DFT results

Q: What does r2SCAN+SOC give for Al₂AsBSb₂ (P3m1, no. 156) (remark: doubtful: it includes the strain energy of another functional's geometry)?
A: The formation energy is 0.19 eV/atom.

Task: estimate the HSE12s result for Sr2RuAlO6 (Fm-3m) (remark: not the ground state).
Answer: magnetic moment 0.30 μB/atom

Q: What does GGA-PBEsol give for HfS₃Se₅Sn₃ (P3m1, no. 156) (+2% (0001) biaxial strain)?
A: The computed smallest direct gap is 1.052 eV.

Q: What does GGA-PBEsol give for Ag2CuSbSe4 (Pmm2)?
A: The volume is 25.0 Å³/atom.

Q: What does TPSS give for L12 Pt₃Ti (Pm3̄m, no. 221) (-0.5% uniaxial deformation along [001]) (remark: doubtful)?
A: The density of states within about 0.2 eV of the Fermi level is 0.474 states/eV per atom.

Q: What does r²SCAN give for Ba₂CoO₆P (Fm3̄m, no. 225) (at the lattice parameters of Sr₂CoPO₆)?
A: The spin polarisation near the Fermi level is -100 % and the largest spin moment on one atom is 2.901 μB.

Q: What does GGA-PBEsol give for Hf₅N₈Sc₂Zr (I4/mmm, no. 139) (-2% (110) biaxial strain)?
A: The volume is 11.0 Å³/atom.

Task: estimate the GGA-PBEsol result for Co₃Ga₂GeSn (C2/c, no. 15) (FM ordering).
Answer: formation energy -0.19 eV/atom